Computed values

NbC [Fm-3m, No. 225], Mo diffusion via vacancies, on Nb's site, paired with a vacancy of Nb
functional: optB86b-vdW on r²SCAN geometries
remark: not checked against measurements; activation energies built on it missed their lab check
migration barrier in all three dimensions: 4.72 eV
E_saddle,max (solute hops) − E_min (solute–vacancy pair): 4.45 eV